Computed values

[PBEsol] tetragonal ScSb2O4Cl (P4/mmm): stiffness matrix element C13 = 37.90 GPa, stiffness matrix element C33 = 105.5 GPa, stiffness matrix element C44 = 33.87 GPa, Poisson's ratio (Hill) = 0.263, longitudinal wave speed c_L in a polycrystal = 5.372 km/s, transverse acoustic velocity v_T in polycrystalline form = 3.048 km/s